Simulation summary

cubic TaC (Fm-3m), fluorine interstitial, most stable site, F takes a site of C and pushes that atom out, F next to 6 Ta and 4 C, host C displaced off the lattice sites by r²SCAN (remark: rough, from a coarse k-mesh) → relaxation volume 12.7 Å³
wurtzite GaN, nitrogen vacancy, in its lowest form at each charge by r²SCAN (remark: not checked against measurements) → relaxation volume (charge +3, Fermi level at the valence band top) 12.6 Å³, relaxation volume (charge +3, Fermi level at the conduction band bottom) 29.7 Å³, slope of the formation energy with tensile biaxial strain in the (001) plane (charge +3, Fermi level at the valence band top) -342 meV/%, slope of the formation energy with tensile strain under uniaxial stress along [100] (charge +3, Fermi level at the valence band top) -116 meV/%
C-type Y₂O₃, aluminum replacing yttrium paired with the hydrogen interstitial, in its lowest form at each charge by HSE (remark: not checked against measurements) → relaxation volume (charge +2, Fermi level at the valence band top) -4.6 Å³, relaxation volume (charge +2, Fermi level at the conduction band bottom) 4.7 Å³
cubic CoSi₂ (Fm-3m), rhenium replacing silicon by r²SCAN → relaxation volume (192-site supercell) 4.8 Å³, distance from the defect atom to the nearest Co atom 2.30 Å, Bader charge of the Re defect atom 0.28 e
diamond cubic Si (Fd-3m), ruthenium interstitial, in its lowest form at each charge by DD-r2SCAN → relaxation volume (charge -1, Fermi level at the valence band top) -0.4 Å³, relaxation volume (charge -1, Fermi level at the conduction band bottom) 2.3 Å³, slope of the formation energy with tensile biaxial strain in the (001) plane (charge -1, Fermi level at the valence band top) 3 meV/%, slope of the formation energy with tensile strain under uniaxial stress along [110] (charge -1, Fermi level at the valence band top) 1 meV/%
cubic Al (Fm-3m), nickel at a substitutional site by GGA-PBEsol (remark: this method missed its lab check) → relaxation volume -10.9 Å³, slope of the formation energy with tensile biaxial strain in the (111) plane 62 meV/%, slope of the formation energy with tensile strain under uniaxial stress along [100] 17 meV/%
periclase (MgO), mercury replacing magnesium, in its lowest form at each charge by HSE (remark: not checked against measurements) → relaxation volume (charge +1, Fermi level at the valence band top) 10.7 Å³, relaxation volume (charge +1, Fermi level at the conduction band bottom) 21.1 Å³
NiSi (Pnma), Ni vacancy by r²SCAN → relaxation volume (96-site supercell) -4.0 Å³
zinc-blende AlAs, oxygen interstitial, in the lowest form on its migration path by GGA-PBEsol (remark: a rival form or path lies close; not checked against measurements) → relaxation volume (charge 0) 12.0 Å³
L12 Al₃Sc (Pm-3m), iridium replacing scandium by GGA-PBEsol (remark: not checked against measurements) → relaxation volume -2.4 Å³, slope of the formation energy with tensile biaxial strain in the (001) plane (minimum over orientations) -6 meV/%, slope of the formation energy with tensile biaxial strain in the (001) plane (maximum over orientations) 76 meV/%, slope of the formation energy with tensile strain under uniaxial stress along [100] (minimum over orientations) -36 meV/%, slope of the formation energy with tensile strain under uniaxial stress along [100] (maximum over orientations) 31 meV/%
zinc-blende SiGe (F-43m), zirconium interstitial, an ordered alloy, in the lowest form on its migration path by r²SCAN (remark: not checked against measurements) → relaxation volume (charge +1, Fermi level at the valence band top) 19.3 Å³, relaxation volume (charge +1, Fermi level at the conduction band bottom) 16.5 Å³
fcc Ni, fluorine interstitial, in the lowest form on its migration path by RPBE (remark: this method missed its lab check) → relaxation volume 16.4 Å³
diamond-cubic Ge, chromium at a substitutional site, in its lowest form at each charge by DD-r2SCAN → relaxation volume (charge -2, Fermi level at the valence band top) 7.4 Å³, relaxation volume (charge -2, Fermi level at the conduction band bottom) -8.1 Å³, slope of the formation energy with tensile biaxial strain in the (001) plane (charge -2, Fermi level at the valence band top, minimum over orientations) -116 meV/%, slope of the formation energy with tensile biaxial strain in the (001) plane (charge -2, Fermi level at the valence band top, maximum over orientations) -9 meV/%, slope of the formation energy with tensile strain under uniaxial stress along [110] (charge -2, Fermi level at the valence band top, minimum over orientations) -57 meV/%, slope of the formation energy with tensile strain under uniaxial stress along [110] (charge -2, Fermi level at the valence band top, maximum over orientations) -4 meV/%
theta-Al₂O₃, silicon replacing aluminum, in its lowest form at each charge by DD-r2SCAN (remark: not checked against measurements) → relaxation volume (charge +1, Fermi level at the valence band top) -1.7 Å³, relaxation volume (charge +1, Fermi level at the conduction band bottom) 5.5 Å³, slope of the formation energy with tensile biaxial strain in the (001) plane (charge +1, Fermi level at the valence band top) 17 meV/%, slope of the formation energy with tensile strain under uniaxial stress along [100] (charge +1, Fermi level at the valence band top) -8 meV/%
4H-SiC (P6₃mc), antimony replacing silicon paired with a silicon vacancy, in the lowest form on its migration path by GGA-PBEsol (remark: a rival form or path lies close; not checked against measurements) → relaxation volume (charge -2, Fermi level at the valence band top) 11.1 Å³, relaxation volume (charge -2, Fermi level at the conduction band bottom) 10.8 Å³
rock-salt TiC (Fm-3m), silver replacing titanium by GGA-PBEsol (remark: not checked against measurements) → relaxation volume 3.1 Å³, slope of the formation energy with tensile biaxial strain in the (001) plane -82 meV/%, slope of the formation energy with tensile strain under uniaxial stress along [100] -33 meV/%
monoclinic HfO2 (P21/c), vacancy of O next to interstitial H, in its lowest form at each charge by HSE (remark: not checked against measurements) → relaxation volume (charge -2, Fermi level at the valence band top) 2.4 Å³, relaxation volume (charge -2, Fermi level at the conduction band bottom) 2.3 Å³
Mo (Im-3m), Al on Mo's site by RPBE (remark: the same calculation in PBEsol missed its lab check) → relaxation volume -1.2 Å³, slope of the formation energy with tensile biaxial strain in the (110) plane 21 meV/%, slope of the formation energy with tensile strain under uniaxial stress along [100] 10 meV/%
tetragonal Al₃Ta (I4/mmm), tantalum on the aluminum site, site of multiplicity 2 and symmetry 4/mmm, D022 structure by r²SCAN → relaxation volume (108-site supercell) 5.6 Å³, Bader charge of the antisite Ta atom -0.09 e
monoclinic ZrO2 (P21/c), Ge on Zr's site, in its lowest form at each charge by r²SCAN (remark: not checked against measurements) → relaxation volume (charge +1, Fermi level at the valence band top) -4.9 Å³, relaxation volume (charge +1, Fermi level at the conduction band bottom) -4.8 Å³
hexagonal MoP (P-6m2), hydrogen diffusing interstitially, at the highest saddle for diffusion along [001], H next to 2 P and 2 Mo by r²SCAN (remark: rough, from a coarse k-mesh) → relaxation volume 2.5 Å³
β-Ga₂O₃, bromine replacing oxygen, in its lowest form at each charge by r²SCAN (remark: not checked against measurements) → relaxation volume (charge +1, Fermi level at the valence band top) 13.5 Å³, relaxation volume (charge +1, Fermi level at the conduction band bottom) 20.7 Å³, slope of the formation energy with tensile biaxial strain in the (001) plane (charge +1, Fermi level at the valence band top) -146 meV/%, slope of the formation energy with tensile strain under uniaxial stress along [100] (charge +1, Fermi level at the valence band top) -20 meV/%
alpha-quartz SiO₂ (P3₂21), gold interstitial, in the lowest form on its migration path by GGA-PBEsol (remark: a rival form or path lies close; not checked against measurements) → relaxation volume (charge +1, Fermi level at the valence band top) 17.9 Å³, relaxation volume (charge +1, Fermi level at the conduction band bottom) 30.4 Å³
C54 TiSi₂, ruthenium replacing titanium paired with a titanium vacancy, in the lowest form on its migration path by GGA-PBEsol (remark: a rival form or path lies close; not checked against measurements) → relaxation volume -9.5 Å³